First-principles data

r²SCAN+rVV10 predicts that K3P11 (Pbcn, No. 60) has a square root of the per-axis mean-square displacement (MSD) of K at 0 K of 0.070 Å and a square root of the per-axis mean-square displacement (MSD) of P at 0 K of 0.060 Å.
r²SCAN+rVV10 predicts that CdIn4As4S (R3m, No. 160) (for T = 300 K) has a grain-interior phonon thermal conductivity parallel to a at 100 nm grain size of 6.1 W/m-K, a κL along b in a single 100 nm grain of 6.1 W/m-K and a c-axis κph within one 100 nm crystallite of 3.8 W/m-K.
HSE06 with spin–orbit coupling predicts that electrons in x-Ca2SiO4 (P21/c) has a peak thermoelectric power factor per relaxation time at room temperature of 2.9 ×10¹⁰ W/(m K² s), a peak thermoelectric power factor per relaxation time at 600 K of 8.2 ×10¹⁰ W/(m K² s) and a peak thermoelectric power factor per relaxation time at 900 K of 15 ×10¹⁰ W/(m K² s).
DFT (r2SCAN) gives Bi3NF6 (Pbcm, No. 57) a computed smallest direct gap including spin–orbit coupling (SOC) of 2.97 eV.